{"compound": "amorphous SiO₂ surface with 4.1 OH groups per nm²", "system": "band of the bend of OH bonded to Si (mixed with the motion of the slab's own bonds; Si-O stretch of OH bonded to Si; the 2nd highest in wavenumber of 3 such; one mode per cell) at the reacting site before the step O-H* + Si(nPr)(OMe)3 → O-Si(OMe)3* + C3H8, 1.5 nm² per periodic cell", "method": "r2SCAN+rVV10", "remark": "one small patch, and a learned potential made the glass; less sure, as it couples to atoms that were held", "contribution of the assigned motion to the band [%]": 59}